The (010) surface plane of strontium bismuth scandium oxide (Sr2BiScO6) [P2_1/c, monoclinic] was studied in DFT-r2SCAN, where its E_surf equals 1.29 J m-2.
The (10-17) surface plane of aluminum ruthenium oxide (Al3RuO6) [R3, rhombohedral] was studied in DFT-r2SCAN (remark: may be polar), where its E_surf equals 1.81 J m-2.
Within DFT-r2SCAN, the Pd10Ni8Ti4ScLu(101) surface [P4/mmm, tetragonal] (ISPIN = 1) is found to have an E_surf of 2.09 J m-2.
Within DFT-r2SCAN, the (100) surface plane of tantalum nickel ruthenium carbide (Ta4NiRuC) [F-43m, cubic] is found to have an E_surf of 3.20 J m-2.